compound; functional; remark; result; experimental value
cubic gallium arsenide (100) on a cubic copper(I) bromide (100) substrate, coincidence cell 2; r2SCAN+rVV10; not checked against measurements; "valence band offset of GaAs with respect to CuBr -0.66 eV; conduction band offset of GaAs with respect to CuBr -0.61 eV"; the interface of GaAs with CuBr: valence band offset 0.85 eV (GaAs's edge is the higher, photoemission), conduction band offset 0.74 eV (in size, photoemission)
Pd₃Sn on top of SiGe(110); r2SCAN with HSE06 band edges; this method failed its lab check; "electron injection barrier 0.70 eV; hole injection barrier 0.33 eV"; -
Zr₃Ir on top of gallium nitride (0001); r2SCAN with HSE06 band edges; this method failed its lab check; "electron injection barrier 1.51 eV; hole injection barrier 1.64 eV"; -
film of L12 VIr₃(100) on cubic ruthenium disulfide (100); r2SCAN+rVV10; this method failed a lab check: work of separation; work of separation 3.58 J/m²; -
europium on top of InGaP₂(001); r2SCAN; -; energy per unit interface area -2.41 J/m²; -
a-HfO₂ with a crystalline OsRu metal gate, with 4.5 O/nm² at the interface; r2SCAN; "a learned potential made the glass; this method failed its lab check"; metal gate effective work function 5.136 eV; -
cubic copper niobium selenide (110) on a β-ZrMo₂O₈(001) substrate; r2SCAN+rVV10 with HSE06 band edges; -; "valence band offset of Cu₃NbSe₄ with respect to ZrMo₂O₈ 3.58 eV; conduction band offset of Cu₃NbSe₄ with respect to ZrMo₂O₈ 1.40 eV"; -
P-3m1 Ho2O2Se(0001) on Pm-3m KHgF3(100); r2SCAN+rVV10; -; "work of separation 1.56 J/m²; shortest interatomic distance across the interface 2.08 Å; interface dipole barrier 0.16 eV"; -
R-3c AlF3(10-14) on P4/mmm TiAl(101); r2SCAN+rVV10; "an idealized interface; this method failed its lab check"; "inverse interfacial capacitance density in the static limit -4.1 m²/F; EOT increase with ions allowed to relax -1.4 Å"; -
chalcopyrite magnesium germanium arsenide (001) on a cubic indium phosphide (100) substrate; r2SCAN+rVV10 with dielectric-dependent hybrid r2SCAN band edges; not checked against measurements; "valence band offset of MgGeAs₂ with respect to InP 0.20 eV; conduction band offset of MgGeAs₂ with respect to InP 0.35 eV"; -
monolayer WS2 on Ru(11-20); r2SCAN+rVV10; -; "work of adhesion W_adh for rigid separation 1.701 J/m²; interface distance d 2.146 Å; work function Φ of the contact 4.446 eV; vacuum level (VL) shift due to the added sheet 0.226 eV"; -
barium fluoride (111) (fluorite structure) with a barium(110) overlayer; r2SCAN+rVV10; -; interface spacing 2.59 Å; -
film of tetragonal AlInAs₂(100) [zincblende (110)] on tetragonal silver indium sulfide (110), coincidence cell 2; r2SCAN+rVV10; -; "work of separation 1.54 J/m²; shortest interatomic distance across the interface 2.28 Å; interface dipole potential step -0.06 eV"; -
film of tetragonal barium orthostannate (001) on cubic cesium lead fluoride (100); r2SCAN+rVV10; -; "work of separation 0.68 J/m²; shortest interatomic distance across the interface 2.30 Å; interface dipole barrier -1.04 eV"; -
rhombohedral gallium oxide (011̄2) on a rhombohedral alumina(011̄2) substrate, coincidence cell 2; r2SCAN+rVV10 with HSE06 band edges; this method missed its lab check; "valence band offset of Ga₂O₃ with respect to Al₂O₃ 0.36 eV; conduction band offset of Ga₂O₃ with respect to Al₂O₃ -3.20 eV"; "the interface of Al2O3 with Ga2O3 (β): conduction band offset 1.5 eV (in size, (-201) face, Al2O3 by plasma-enhanced ALD, n-type Ga2O3); the interface of Ga2O3 with Al2O3: valence band offset 0.48 eV (in size, film on (-201) Ga2O3, XPS)"
film of tetragonal Ga₂AsP(100) [zincblende (110)] on tetragonal Si₃Ge(112) [diamond structure (110)], coincidence cell 2; r2SCAN+rVV10; -; "work of separation 2.67 J/m²; shortest interatomic distance across the interface 2.28 Å; interface dipole potential step -0.16 eV"; -